Simulation summary

Compound	Symmetry	Case	Functional	Remark	Result
YCoSi	P4/nmm	-	r²SCAN	-	length of lattice vector a 3.873 Å; unit-cell parameter c 7.011 Å; ρ_calc 5.556 g/cm3; mean nearest-neighbour distance 2.505 Å; minimum nearest-neighbour distance 2.309 Å
In3Ga3As4Sb2	Pm	Te substitutional on As (site 4 of 4), sublattice concentration 1/8	r2SCAN-L	doubtful	substitutional energy 0.29 eV
Sc5RhAu4	P4/mmm	neutral Au vacancy (14-fold site), 40-atom cell	PBEsol	-	electronic density of states near the Fermi level (within about 0.4 eV) 0.797 states/eV per atom
FrNa2SbS4	I-42m	Si substitutional on Sb, sublattice concentration 1/4	r²SCAN	-	cell spin magnetic moment 1 Bohr magnetons; largest atomic spin magnetic moment 0.154 Bohr magnetons
cubic perovskite BaFeO3	-	Ge substitutional on Fe, sublattice concentration 1/7	HSE06	doubtful: the result may have an error that comes from the set-up or the analysis	largest atomic spin magnetic moment 3.499 Bohr magnetons
BaTiP2S8	P-3	-	HSE06	-	calculated largest gap near E_F 1.566 eV; calculated gap between the highest occupied and lowest unoccupied levels 1.566 eV
orthorhombic SrSnO3(001) surface	Pnma	5.7 Å thin film	PBEsol	-	surface formation energy 1.09 J/m²
ordered Cd0.5Zn0.5Se	Pmn21	neutral Cd vacancy, 32-atom simulation cell, with respect to the elemental phases	LDA	doubtful: it includes the strain energy of another functional's geometry	formation energy 3.37 eV
W3ReS2Se6	Pm	-	r2SCAN+D3(BJ)	-	length of lattice vector a 5.658 Å; lattice parameter b 3.240 Å; unit-cell parameter c 12.94 Å
MnCo2Ge	Fm-3m	Li substitutional on Mn, sublattice concentration 1/8	r²SCAN	-	electronic density of states near the Fermi level (within about 0.4 eV) 0.441 states/eV per atom; spin polarization near the Fermi level 41.10 %; cell spin magnetic moment 34.52 Bohr magnetons; largest atomic spin magnetic moment 3.202 Bohr magnetons
PbSn3Se4	Pm	-	SOGGA	-	electron band mass 0.20 mₑ
HfSn4S3Se7	P3m1	Al substitutional on Sn (site 3 of 4), sublattice concentration 1/12	r2SCAN+rVV10	-	length of lattice vector a 3.744 Å; unit-cell parameter c 30.44 Å; average of the 6 shortest interatomic distances from the doping site 2.540 Å; atomic volume change ΔΩ/Ω_0 -1.810 %